Computed values

formula; system; theory; remark; result
gaseous TiF4(NMe3); name: tetrafluoro(trimethylamine)titanium; B2GP-PLYP-D3(BJ)//ωB97X-D3(BJ); not checked against measurements; "IE_v 10.63 eV; adiabatic ionization energy (cation is a weakly bound complex of fragments) 8.57 eV; vertical electron affinity (VEA) 0.20 eV; adiabatic electron affinity 1.11 eV; vertical electron detachment energy of the anion 1.89 eV"
clean Mo(110) surface; "bis(diethylamino)silane adsorbed on a full inhibitor layer of (dimethylamino)trimethylsilane (bound by SiMe3(NMe2) → SiC5H14N* + ½ H2; 2.0 per nm²), less one molecule per cell,, 1.54 nm² supercell"; rev-vdW-DF2//r²SCAN+rVV10; not checked against measurements; molecular ΔE_ads (negative for binding) -3.04 eV
amorphous In-Ga-Zn-O (In:Ga:Zn = 1:1:4); "Zn atom (neighbours O at 1.88, 1.89 and 1.97 Å; nearest metal Zn at 2.95 Å; 2.38 Å from the defect) at an O vacancy (charge +2; the missing O was bonded to 1 In and 3 Zn; nearest metals In at 2.0 Å, Zn at 2.4 Å, Zn at 2.4 Å, Zn at 2.5 Å and Zn at 3.1 Å)"; LAK ΔSCF on r²SCAN geometries; "not checked against measurements; a learned potential made the glass; without the cell's charged background, about 0.2 eV higher per unit of positive charge"; ΔEB(Zn 2p) with respect to the pristine-film Zn average 1.15 eV
a-SiO2 slab with 4.1 surface OH per nm²; (ethylcyclopentadienyl)(pyrrolyl)ruthenium adsorbed, 1.45 nm² periodic slab, gas held at 10 Pa; transition-state theory on optB88-vdW//r²SCAN+rVV10; "not checked against measurements; one patch of a glass that a learned potential made; the slab has a lower form"; common logarithm of the fraction of sites occupied by the intact molecule at equilibrium at 250 °C, disregarding reactions 0.0
zinc-blende Si0.5Ge0.5; Se_Si center, ordered alloy, total magnetic moment 1 μB for q = +1 and 0 μB for q = 0; HSE; such values missed their lab check; "spectral width of the emission at T = 0 K (e⁻ capture, initial q = +1) 0.06 eV; free-to-bound emission linewidth at 0 K (hole capture in charge state 0) 0.06 eV"
the gas-phase insertion InF3 + SiCl2 → In(SiCl2F)F2; -; ωB97X-D3(BJ); -; "d(In-F) for the reacting bond of reactant 1 1.92 Å; Mayer bond order of the first reactant's reacting indium–fluorine bond 0.91; Hirshfeld charge q_In in reactant 1 0.99 e"
AlN, layered hexagonal, buckling suppressed by constraint, Gd dopant on 16.7% of cation sites; lattice-matched in plane to wurtzite (0001), biaxially strained by +3%, one SQS supercell (Al40Gd8N48); HSE06 on r²SCAN+rVV10 geometries; "not checked against measurements; 4f levels left out"; "VBM relative to the wurtzite film's VBM (anion-aligned) 1.09 eV; conduction band minimum relative to that of the wurtzite film, aligned at the anions -0.19 eV"
wz-AlN:Sr,Hf with 8.33% Sr and 8.33% Hf as percentages of all cation sites; fully relaxed, single Al40Sr4Hf4N48 SQS; r²SCAN+rVV10; -; "static dielectric constant in the c-plane, strain-clamped 9.10; ε∥(0) for E ∥ c at fixed strain 11.47"
the reaction IrH(PF3)4(g) + SiCl4(g) + 3/2 H2(g) → IrSi(s) + 4 PF3(g) + 4 HCl(g); -; rev-vdW-DF2; this method missed its lab check, putting depositions too far uphill; "electronic energy change of the reaction, ΔE 3.63 eV; ΔG at 200 °C with each gas at 1 bar -0.06 eV; ΔG at 300 °C with each gas at 1 bar -0.77 eV; ΔG at 400 °C with each gas at 1 bar -1.47 eV"
isolated system of one neutral barium atom and one neutral lead atom; head-on impact, CM-frame energies, lowest electronic state obtained; scalar-relativistic PBE0; not checked against measurements; "distance of closest approach at 300 eV 1.061 Å; distance of closest approach at 1000 eV 0.794 Å; distance of closest approach at 3000 eV 0.582 Å"
the first intermediate in the aqueous cleavage of the Si-O bond of Si(OSiH3)2(SiH3)-OSiH3 (a cluster model of silicon's native oxide) by HF with H3O⁺; "3 further explicit waters, etchant at 1 mol/L, its parts already together, associative path; at this point: adduct"; B3LYP-D4/C-PCM; -; "distance between the central Si and the leaving O 1.672 Å; Si–F bond distance (new bond) 1.687 Å; angle between the newly formed bond and the leaving-group bond 95 degrees"
InGaZnO4 (amorphous, quench rate = 3 K/ps); "O atom (bonded to 1 In and 2 Ga; 3.04 Å from the defect) at an O vacancy (charge 0; the missing O was bonded to 3 In; nearest metals In at 1.7 Å, In at 2.1 Å, In at 2.4 Å, Ga at 2.9 Å and Ga at 3.5 Å)"; r²SCAN; "not checked against measurements; a learned potential made the glass; with the core hole its sign may differ"; "O 1s binding energy shift without final-state effects, relative to the O average in the defect-free film -0.45 eV; initial-state O 1s core-level binding energy shift relative to the same atom in the defect-free structure 0.13 eV"
product complex of the vapor-phase ligand redistribution MoO2F2 + Al(CH3)3 → MoO2(CH3)F + Al(CH3)2F; spin-zero state; r²SCAN-D4//ωB97X-D3(BJ); not checked against measurements; H − H(separated reactants) at 298 K -187.5 kJ/mol
Al(CH3)Br2(ads) → Al(CH3)Br(ads) + Br(ads) on Al-terminated γ-TiAl(110); -; harmonic transition-state theory on r²SCAN+rVV10//rev-vdW-DF2; "the same calculation in rev-vdW-DF2 missed its lab check on barriers; the slab's lower magnetic state isn't used"; "log10 of the forward rate constant in s⁻¹ at 200 °C 11.1; log10 of the forward rate constant in s⁻¹ at 300 °C 11.4; log10 of the forward rate constant in s⁻¹ at 400 °C 11.6; log10 of the reverse rate constant in s⁻¹ at 300 °C, per site at unit coverages 12.0; log₁₀ of the surface reaction probability per collision from the gas phase at 300 °C 0.0"
gas-phase reaction Hf(tBu)(OMe)3 → HfH(OMe)3 + Me2C=CH2; -; r²SCAN-D4//PBE0-D3(BJ); not checked against measurements; enthalpy of reaction at 298 K 94.4 kJ/mol
the gas-phase dissociative electron attachment e⁻ + MoCl4I → MoCl3I + Cl⁻; -; ωB97M-V//ωB97X-D3(BJ); not checked against measurements; thermochemical threshold at 0 K -1.85 eV